DFT results

Si0.5Ge0.5(100)-(2×1), with one H on each dimer atom, etch step (*Ge)GeH3 → *GeH + GeH2(g) (GeH2 leaving; once the site has reacted with 2 H2), 1.22 nm² cell; r2SCAN+rVV10 (remark: this method missed its lab check on desorption; may include the relief of strain in an etched pit; one random arrangement of the alloy); reaction energy (to the separated products) 2.20 eV
H-terminated Ge(001)-(2×1) except at the reaction site, reaction Br* + H* → HBr(g) (recombinative desorption) at facing atoms of two dimer rows (Ge-Br and Ge-H), A = 2.56 nm² per surface cell; HSE06-D3(BJ)//r2SCAN+rVV10 (remark: not checked against measurements; its electronic state is in doubt); reaction energy (to the separated products) 2.65 eV; reaction energy (to the adsorbed products, before desorption) 2.28 eV; desorption energy of the gaseous product 0.37 eV
CH3Cl* → CH3* + Cl* on the Si-terminated Mo5Si3(110) surface; r2SCAN+rVV10//rev-vdW-DF2 (remark: not checked against measurements); reaction energy (each species adsorbed separately) -2.00 eV
RuCl2(CO)3(ads) → RuCl2(CO)2(ads) + CO(ads) on mixed-terminated (Al/Ru) RuAl(110); optB88-vdW//rev-vdW-DF2 (remark: this method puts whole depositions too far uphill); reaction energy (each species adsorbed separately) -0.76 eV